Computed values

| compound | case | method | Al-P distance (bond to the leaving group) [Å] | Al-F distance (new bond) [Å] | angle between the new bond and the bond to the leaving group [degrees] |
|---|---|---|---|---|---|
| second intermediate in Al–P bond cleavage of AlCl2(H2O)-PH2 (AlP cluster model) by HF in water | 3 further explicit waters, etchant at 1 mol/L, a path on which the metal first binds the new group; at this point: with the bond whole and a new group other than water on the metal | B3LYP-D4/C-PCM | 2.594 | 1.761 | 177 |